DFT results

| compound | case | functional | remark | energy relative to the polar Pca21 film [meV per formula unit] |
|---|---|---|---|---|
| tetragonal P42/nmc HfO2 with Ti substituting 6.25% of the cations | Hf30Ti2O64 SQS supercell, one configuration, matched to the polar phase's (111) plane at +1% biaxial strain, own lowest-energy orientation | LDA | the same calculation in r2SCAN+rVV10 missed its lab check; the tetragonal cell is distorted, and is tetragonal only on average | 51.7 |
| Hf0.5Zr0.5O2:Ce (Pca2₁, Ce on 6.25% of cation sites) | Hf15Zr15Ce2O64 SQS supercell, one configuration, matched to the polar phase's (001) plane at -1% biaxial strain, own lowest-energy orientation | r2SCAN | not checked against measurements | 0.0 |